- O-deficient nonpolar orthorhombic HfO2 (Pbcn) with uncompensated vacancies on 3.12% of the O sites, clamped to the polar phase's (111) plane at +2% biaxial strain, in its own lowest orientation, Hf32O62 cell: DFT-r2SCAN (remark: not checked against measurements) smallest pseudocubic lattice constant 5.000 angstrom, intermediate axis length of the pseudocubic unit cell 5.184 angstrom, longest pseudocubic lattice parameter 5.547 angstrom
- ZB indium(III) phosphide, C(P)–O(P) center, charge 0, Cs symmetry, local vibrational mode: the 4th highest of 6: DFT-r2SCAN (remark: the structure may be metastable in r2SCAN) harmonic frequency 391 cm⁻¹, harmonic frequency ω with the defect oxygen atom labeled as ¹⁸O instead of ¹⁶O 371 cm⁻¹